Simulation summary

crystal & space group & case & functional & remark & no-phonon line energy for hole trapping by the defect in charge state 0 [eV] & Franck–Condon relaxation energy on hole trapping by the 0 charge state [eV] & mean phonon energy ħω for hole capture at q = 0 [meV] & lower-bound estimate of the Huang–Rhys parameter S for hole trapping in charge state 0 & classical energy barrier for hole capture by multiphonon emission at charge 0 [eV] & luminescence band maximum for radiative capture of a hole by the defect with charge 0 [eV] \\
\hline
scandium orthovanadate (ScVO$_4$) & Cmcm, no. 63 & Mo$_\text{V}$ & r2SCAN with HSE06 band edges & further charges may be stable & 3.84 & 1.02 & 93 & 11.0 & 1.95 & 2.82 \\